Task: estimate the r²SCAN result for ZnIr₂Se₄ in Fd-3m, cubic.
Answer: electric field gradient Vzz at Ir -12.6 ×10²¹ V/m², asymmetry parameter η of the Ir EFG tensor 0.00, Ir NQCC (absolute value) 248 MHz and highest zero-field quadrupole resonance frequency of the Ir nuclei 124 MHz

Q: What does r²SCAN give for the 197Au Mössbauer spectrum of CaPd6Au2 in P42/mnm?
A: The quadrupole splitting (QS) at the Au site is -0.88 mm/s, the electric field gradient Vzz at Au is -8.15 ×10²¹ V/m² and the asymmetry parameter η of the Au EFG tensor is 0.30.

Q: What does DD-RSH-CAM give for chromium replacing tellurium in Ge(TeO₃)₂ in P2₁/c, monoclinic?
A: The (+/2+) charge transition level above the VBM is 0.17 eV.

Task: estimate the r²SCAN result for BaZnB2O5 in C2.
Answer: root-mean-square displacement of boron atoms along a at 298 K 0.088 angstrom, b-axis RMS displacement of B at 298 K 0.084 angstrom, rms displacement of B along c at 298 K 0.113 angstrom, root-mean-square displacement of oxygen atoms along a at 298 K 0.101 angstrom, b-axis RMS displacement of O at 298 K 0.091 angstrom and rms displacement of O along c at 298 K 0.139 angstrom

Q: What does r2SCAN shifted to the HSE06 gap give for PtAuF₆ in C2/c, monoclinic?
A: The α_direct at λ = 589 nm is 25 per μm.

Q: What does r2SCAN+rVV10 give for NaTl₂NpTe₄ in P2/m, monoclinic?
A: The D(EF) is 0.39 per eV per atom.

Task: estimate the GW (G0W0@r2SCAN) result for Cu₂MgSiTe₃S in Cm, monoclinic.
Answer: calculated direct band gap 1.90 eV, calculated energy gap including spin-orbit interaction 1.82 eV and calculated Eg^dir (with SOC) 1.82 eV

Task: estimate the r2SCAN with spin–orbit coupling result for Ti2CoNi in P4/mmm.
Answer: magnetocrystalline anisotropy K -0.073 MJ/m³ and MCA energy -0.025 meV per magnetic atom

Q: What does r2SCAN with spin–orbit coupling give for MnPd₄Zn in C2/m, monoclinic?
A: The magnetocrystalline anisotropy K is 0.079 MJ/m³.

Q: What does HSE06 with a spin-orbit shift give for HfNBr on BiTeCl?
A: The calculated bandgap of BiTeCl is 1.337 eV and the calculated bandgap of HfNBr is 2.972 eV.

Q: What does r2SCAN with spin–orbit coupling give for Mn₂Ni₃Pt₃ in Pmmm, orthorhombic?
A: The orbital moment μL of Mn for spins parallel to the a axis is 0.018 μB and the orbital magnetic moment of manganese with spins along the b axis is 0.016 μB.

Task: estimate the r²SCAN result for Fr₄OsO₆ in R-3c, rhombohedral.
Answer: electric field gradient Vzz at Os -2.19 ×10²¹ V/m², asymmetry parameter η of the Os EFG tensor 0.00, Os NQCC (absolute value) 45.6 MHz and highest zero-field quadrupole resonance frequency of the Os nuclei 22.8 MHz

Q: What does r2SCAN+rVV10 give for Fm-3m Co2MnSi(111) on Pnma NiGe(101) (remark: the work of separation and contact potential missed their lab checks)?
A: The work function of Co₂MnSi minus that of NiGe is -0.90 eV.

Task: estimate the r²SCAN result for Ca3PtGa3 in C2/m.
Answer: electric field gradient Vzz at Pt 14.2 ×10²¹ V/m² and asymmetry parameter η of the Pt EFG tensor 0.59

Q: What does r2SCAN with spin–orbit coupling give for Mg₂Co₂P in P4/mbm, tetragonal?
A: The Co orbital magnetic moment (spin quantization axis along c) is 0.029 μB and the orbital moment μL of P for spins parallel to the a axis is 0.003 μB.

Task: estimate the r²SCAN result for Y₃InGa₃ in C2/m, monoclinic.
Answer: total magnetic moment per atom 0.00 μB/atom